Computed values

With hybrid DFT (HSE06), we obtain for a missing O atom near the interface of noncrystalline Al2O3 with the β-Ga2O3(-201) surface (6.0 Å into the β-Ga2O3 from interface 2, at a site bonded to 4 Ga) (remark: one site in one model; a metastable level; this method missed its lab check; includes rebonding) a vertical level above valence band of β-Ga2O3 (charge +1 to 0) of 4.74 eV, a relaxation energy after the vertical transition (charge +1 to 0) of 1.94 eV, a vertical level above valence band of β-Ga2O3 (charge 0 to +1) of 1.42 eV, a relaxation energy after the vertical transition (charge 0 to +1) of 1.39 eV and a mass-weighted displacement ΔQ between the charge states (+1/0) of 13.2 amu^½ Å.